DFT results

- orthorhombic ordered CdTe0.75Se0.25 [Pmm2], Cu_Cd defect: the study of a defect (r2SCAN+rVV10, against HSE06's band edges, with one trapped carrier's self-interaction removed) defect formation energy E_f (E_F at midgap, most favorable chemical potentials) 0.36 eV
- cubic ordered Ga0.75Al0.25Sb [P-43m]: r2SCAN+rVV10 shear modulus G 34 GPa, Young's modulus 85 GPa